First-principles data

Sc₃Zr₂Pt₃ (space group P6₃/mcm)
functional: r2SCAN meta-GGA
remark: the magnetic order is undecided
largest local moment: 0.10 μ_B
saturation magnetization: 0.00 T
Fermi-level spin polarization magnitude: 0.00 %

quadruple perovskite YCu₃Fe₄O₁₂ (space group Im3̄)
functional: r2SCAN+U
largest local moment: 3.90 μ_B
saturation magnetization: 0.00 T
ferromagnetic stabilization energy relative to the lowest competing magnetic order: -199 meV per magnetic atom

ScFe6Sn5Ge (space group P-6m2)
functional: r2SCAN meta-GGA
largest local moment: 2.66 μ_B
saturation magnetization: 0.00 T
Fermi-level spin polarization magnitude: 0.00 %
ferromagnetic stabilization energy relative to the lowest competing magnetic order: -12 meV per magnetic atom

CsTi₂TaS₆ (space group P6̄2m)
functional: r2SCAN meta-GGA
largest local moment: 0.07 μ_B
saturation magnetization: 0.01 T
Fermi-level spin polarization magnitude: 6 %

Y₂CrB₆ (space group Pbam)
functional: r2SCAN meta-GGA
remark: the magnetic order is undecided
largest local moment: 1.95 μ_B
saturation magnetization: 0.00 T
Fermi-level spin polarization magnitude: 0.00 %
ferromagnetic stabilization energy relative to the lowest competing magnetic order: -3 meV per magnetic atom

Cu₂In₂O₅ (space group Pna2₁)
functional: r2SCAN+U+rVV10
largest local moment: 0.68 μ_B
saturation magnetization: 0.00 T
ferromagnetic stabilization energy relative to the lowest competing magnetic order: -1 meV per magnetic atom

MgSc4N3F (space group P3m1)
functional: r2SCAN meta-GGA
remark: the magnetic order is undecided
largest local moment: 0.20 μ_B
saturation magnetization: 0.10 T
Fermi-level spin polarization magnitude: 4 %

La₂FeIr₂ (space group C2/c)
functional: r2SCAN meta-GGA
largest local moment: 3.08 μ_B
saturation magnetization: 0.00 T
Fermi-level spin polarization magnitude: 0.00 %
ferromagnetic stabilization energy relative to the lowest competing magnetic order: -23.2 meV per magnetic atom

Ca₅Te₃ (space group I4/mmm)
functional: r2SCAN+rVV10
remark: the magnetic order is undecided
largest local moment: 0.07 μ_B
saturation magnetization: 0.00 T
Fermi-level spin polarization magnitude: 55 %
ferromagnetic stabilization energy relative to the lowest competing magnetic order: 0.0 meV per magnetic atom

Ba₇Cu₈IrSi₁₆O₄₈ (space group P1)
functional: HSE06 hybrid DFT
remark: the magnetic order is undecided
largest local moment: 0.74 μ_B
saturation magnetization: 0.01 T
ferromagnetic stabilization energy relative to the lowest competing magnetic order: -1 meV per magnetic atom

Co₄Ga (space group P1̄)
functional: r2SCAN meta-GGA
remark: the magnetic order is undecided
largest local moment: 1.83 μ_B
saturation magnetization: 1.38 T
Fermi-level spin polarization magnitude: 57 %

CaAgMo₂O₈ (space group P2₁)
functional: r2SCAN+U
largest local moment: 0.43 μ_B
saturation magnetization: 0.00 T
ferromagnetic stabilization energy relative to the lowest competing magnetic order: -5 meV per magnetic atom